Simulation summary

Compound; Case; Theory; Remark; Result
α-cristobalite SiO2(101) with 4.9 Q3 silanols (single Si-OH) per nm²; "reaction O-GaMe2* + O3 → O-GaMe(CH2-OOOH)* (oxidant's insertion; following O-H* + GaMe3 → O-GaMe2* + CH4; the grafted Ga is bonded to one O and one OH of the surface), surface supercell of 1.63 nm²"; HSE06-D3(BJ)//r²SCAN+rVV10; "not checked against measurements; one determinant describes ozone poorly"; "ETS − E(separated reactants) 0.51 eV; activation energy of the reverse reaction 2.65 eV"
bare Ru(0001) surface; "reaction RuCp2 → C10H9Ru* + H* (by C-H scission; RuCp2 = bis(cyclopentadienyl)ruthenium) at a full inhibitor layer of butanal (bound by butanal → C4H7O* + ½ H2; 3.8 per nm²), less one molecule per cell,, supercell area of 1.57 nm²"; rev-vdW-DF2//r²SCAN+rVV10; "not checked against measurements; the inhibitors move aside, over an unknown barrier"; "energy of the transition state with respect to the separated reactants -0.36 eV; Ea from the adsorbed state 0.42 eV; ΔE‡ shift of the TS level by the inhibitor (inhibited − uninhibited, best site on each) 1.35 eV; reaction energy before product desorption, relative to the separated reactants -1.19 eV"
bare W(110) surface; "reaction [C4H3N]H* + MoCl5 → [C4H3N]MoCl4* + HCl at a full inhibitor layer of pyrrole (bound by pyrrole → C4H4N* + ½ H2; 4.7 per nm²), supercell area of 1.48 nm²"; optB88-vdW//r²SCAN+rVV10; "not checked against measurements; from a constrained structure, not a true saddle"; energy of the transition state with respect to the separated reactants -0.64 eV
amorphous Si3N4 with 4.3 NH2 and 4.3 NH per 100 Å² of surface; "reaction [CH3O3S]* + Mo(CO)6 → [CH3O3S]Mo(CO)5* + CO at a full inhibitor layer of methanesulfonic acid (bound by MeSO3H + NH2* → CH3SO3* + NH3; 3.4 per nm²), supercell area of 1.16 nm²"; rev-vdW-DF2//r²SCAN+rVV10; "not checked against measurements; its edge-sharing tetrahedra may be unusually reactive; one patch of a glass that a learned potential made; the slab has a lower form"; "energy of the transition state with respect to the separated reactants 0.83 eV; Ea from the adsorbed state 1.35 eV; reaction energy before product desorption, relative to the separated reactants 0.60 eV; E(separated products) − E(separated reactants) 0.60 eV"
amorphous Al2O3 surface with an OH density of 7.2 nm⁻²; "reaction MoF6 → MoF5* + F* at a full inhibitor layer of bis(dimethylamino)dimethylsilane (bound by SiMe2(NMe2)2 + H* → SiC4H12N* + C2H7N; 1.8 per nm²), supercell area of 1.11 nm²"; rev-vdW-DF2//r²SCAN+rVV10; "not checked against measurements; from a constrained structure, not a true saddle; one patch of a glass that a learned potential made; other bonds change too; the slab has a lower form; the top may be a constrained point on the way into the layer"; "energy of the transition state with respect to the separated reactants -0.20 eV; ΔE‡ shift of the TS level by the inhibitor (inhibited − uninhibited, best site on each) 1.24 eV"